Calculated properties

When V_O + H near the interface of a-ZrO2 on a-Al2O3 (1.8 angstroms inside the ZrO2 (amorphous) from interface 1) is calculated with HISS (remark: one site in one model; the passivant doesn't stay bonded at the defect; its depth differs with its charge; the same calculation in HSE06 missed its lab check), the (+3/+1) charge transition level above the VBM of amorphous ZrO2 is 3.47 eV.